First-principles data

Formula, System, Functional, Remark, Activation barrier with respect to the separately adsorbed reactants [eV]
reaction Ru(cod)* + O* → Ru(cyclo[CCH2CH2CHCHCH2CH2CH])* + OH* on Ru(0001), "cod: 1,5-cyclooctadiene", RPBE//rev-vdW-DF2, -, 1.29
the reaction hfac* + NH3* → Hhfac* + NH2* on Rh(111), "Hhfac: hexafluoroacetylacetone (enol), hfac: hexafluoroacetylacetonate", rev-vdW-DF2, this method missed its lab check; a lower minimum lies just before the saddle, 0.83
CH3CC* + O* → CH2CC* + OH* on W(110), -, RPBE//rev-vdW-DF2, -, 1.86
CCHC(C)O* + O* → CCC(C)O* + OH* on Mo(321), -, optB88-vdW//rev-vdW-DF2, the same calculation in rev-vdW-DF2 missed its lab check, 1.90
reaction Ir(chd)* + O* → Ir(cyclo[CH2CHCHCHCHCH])* + OH* on Ir(111), "chd: 1,3-cyclohexadiene", r²SCAN+rVV10//rev-vdW-DF2, the same calculation in rev-vdW-DF2 missed its lab check, 1.22